{"compound": "PbFeGe₃O₇(OH)₂·H₂O", "space_group": "P2₁/m", "method": "r²SCAN+U", "largest sphere-integrated spin magnetic moment [μB]": 3.45, "relative energy of the lowest-lying non-altermagnetic spin structure (lowest altermagnet taken as zero) [meV per magnetic atom]": -2.3}
{"compound": "MgMnCrS₄", "space_group": "C2/c", "method": "DFT-r2SCAN", "largest sphere-integrated spin magnetic moment [μB]": 3.66, "splitting between spin-up and spin-down bands averaged over the top 1 eV of filled states [eV]": 0.072, "mean spin splitting ⟨ΔE_s⟩ of the empty bands (lowest 1 eV) [eV]": 0.052, "relative energy of the lowest-lying non-altermagnetic spin structure (lowest altermagnet taken as zero) [meV per magnetic atom]": 3.7}